DFT results

Q: What does DFT (r2SCAN) give for one P atom captured by the Ir monovacancy in IrO₂ [P4₂/mnm] (P next to 6 O)?
A: The lowest of the three local vibrational mode energies of P (host atoms fixed) is 43 meV, the energy quantum of the second-highest of the three localised phosphorus vibrations with the host held fixed is 53 meV and the highest of the three localised-mode energies of phosphorus (frozen host) is 54 meV.

Task: estimate the DFT (r2SCAN) result for interstitial P in ZrN [Fm-3m] (most stable site, P takes a site of N and pushes that atom out, P next to 1 N, host N displaced off the lattice sites).
Answer: lowest of the three local vibrational mode energies of P (host atoms fixed) 55 meV, energy quantum of the second-highest of the three localised phosphorus vibrations with the host held fixed 55 meV and highest of the three localised-mode energies of phosphorus (frozen host) 68 meV